Computed values

According to PET-OMAD-S (machine-learned potential), Hf3Si4C2Ge5 (R3m) (remark: without LO-TO splitting) has an ω_max(Γ) of 696 cm^-1.

According to evGW@r2SCAN, C6H4F8N2O6 (P-1, no. 2) (+0.8% biaxial strain in the (100) plane) has a computed energy gap of 10.45 eV.